r²SCAN gives PtBe5 in F-43m, No. 216 a first-neighbor distance r(Be–Be) of 2.10 Å and a nearest-neighbour bond length d(Pt–Be) of 2.47 Å. r²SCAN predicts that NbV4Ir5 in P4/mmm, No. 123 has a formation energy per atom of -0.57 eV/atom. r²SCAN predicts that Ba3Mg2Ga2 in Pbcm, No. 57 has a Ba 5p orbital occupancy per atom of 6.0, an occupied Ba 5p band center relative to the Fermi level of -14.18 eV, a Ga 4s orbital occupancy per atom of 1.7, an occupied Ga 4s band center relative to the Fermi level of -5.70 eV, a Ga 4p orbital occupancy per atom of 3.6 and an occupied Ga 4p band center relative to the Fermi level of -1.15 eV. r²SCAN gives Na2MnGe2S6 in Cc, No. 9 a hull distance of 1 meV per atom, a cohesive energy of 3.68 eV/atom and a calculated density of 2.79 g/cm³.